First-principles data

Within DFT (PBEsol), InNbO₄(001) surface (space group P2/c) (10.3 Å slab) is found to have an electron affinity of 4.09 eV. A (001) film of NbGaF6 (about 13 Å thick (on the ordered crystal's own axes), with Cl for the outermost F) was studied in hybrid DFT (HSE06), where its electron affinity equals 4.03 eV. ordered In₀.₂₅Al₀.₇₅P₀.₅As₀.₅(112̄0) surface (space group R3m) (6.0 Å slab) was studied in DFT (PBEsol), where its electron affinity equals 5.03 eV. Sc₂Te₃(101̄0) surface (space group R3̄) (8.1 Å slab) was studied in DFT (r2SCAN), where its electron affinity equals 4.58 eV.